Simulation summary

Formula  Symmetry  Case  Functional  Result
Y2RuNiZn  Imm2  -  TM  electronic DOS in a window of about ±0.2 eV centered on the Fermi energy 0.663 states/eV per atom
TaW3Mo2  Cmm2  -  r²SCAN  unit-cell edge length a 3.179 Å; length of lattice vector b 4.514 Å; c-axis length 13.46 Å; density ρ 15.89 g/cc; nearest-neighbor distance averaged over all atoms 2.727 Å
rhombohedral AlIn$_{6}$Sb$_{7}$  R3m, rhombohedral  -  GGA-PBEsol  formation energy from the elements -0.07 eV/atom
monoclinic BiLu$_{2}$PO$_{8}$  C2, monoclinic  -  r²SCAN  formation energy from the elements -2.64 eV/atom
tetragonal ordered CdS$_{0.75}$Se$_{0.25}$  I4/mmm, tetragonal  +2% uniaxial strain parallel to [100]  HISS  calculated lowest direct band-gap energy E$_{dir}$ 2.074 eV; elastic strain energy 2.414 meV atom⁻¹; σ (uniaxial, tension positive) 1.809 GPa
orthorhombic Bi$_{4}$S$_{4}$Br$_{2}$ICl  Fmm2, orthorhombic  -  r2SCAN+D3(BJ)  conduction-band effective mass 0.20 m0
tetragonal Mo$_{3}$Nb$_{2}$Zr  P4/mmm, tetragonal  -  PET-OMAD-S (machine-learned potential)  atomic volume 16.8 Å^3/atom
trigonal Zn$_{2}$CdMg$_{3}$O$_{6}$  P3m1, trigonal  -  HSE06  calculated lowest direct band-gap energy E$_{dir}$ 1.963 eV